Computed values

* reaction AlH3(N(CH3)3)* → AlH2(N(CH3)3)* + H* on Al/Ni-terminated NiAl(110) precovered with 3.2 CH2CHCH2 per nm², in-plane cell area 0.94 nm²: harmonic transition-state theory on rev-vdW-DF2 (remark: this method missed its lab check on clean surfaces' barriers; may be too fast, as any rise to the separated fragments isn't counted) log10 k_fwd (s⁻¹) at 200 °C 11.6, log10 k_fwd (s⁻¹) at 300 °C 11.8, log10 k_fwd (s⁻¹) at 400 °C 12.0, base-10 logarithm of the reaction probability per incident gas molecule at 300 °C, if not blocked by the layer 0.0